How well do first-principles methods describe Mg2GeSe4 (Pnma)?

### Band gap
| source | value | notes |
|---|---|---|
| CAM-B3LYP, on the r²SCAN structure | 5.11 eV | calculated |
| DFT (PBEsol) | 1.37 eV | calculated |
| BEEF-vdW | 1.43 eV | calculated |
| r²SCAN+rVV10 | 1.82 eV | calculated |
| HSE06 hybrid DFT | 2.41 eV | calculated |
| G₀W₀@r²SCAN, on the r²SCAN structure | 3.03 eV | calculated |
| r2SCAN meta-GGA | 1.85 eV | calculated |
| r²SCAN0 | 3.43 eV | calculated |
| PBE0 | 3.16 eV | calculated |
| LC-ωPBE, on the r²SCAN structure | 7.09 eV | calculated |
| DFT (PBE) | 1.40 eV | calculated |
| r²SCAN's gap plus its shift to 300 K, by r²SCAN's harmonic phonons, and in part a learned potential's expansion of a structure that it relaxed and DFT didn't, on the r²SCAN structure | 1.60 eV | calculated |
| DFT-LDA | 1.30 eV | calculated |
| PBEsol with ACBN0's U's, on the r²SCAN structure | 2.16 eV | calculated |
| experiment | 2.02 eV | orthorhombic, single crystal |